r2SCAN predicts that a dilute Pb solute in Ti3AlC4 [Pm-3m] has a dilute heat of solution of Pb of 3.73 eV, a dissolution energy of lead at saturation of 3.73 eV and a volume change per Pb solute atom of 19.9 Å^3.
r2SCAN predicts that a dilute Pb dopant in Hf5CN4 [R-3m] has a dilute heat of solution of Pb of 4.82 eV, a dissolution energy of lead at saturation of 4.82 eV and a volume change per Pb solute atom of 10.8 Å^3.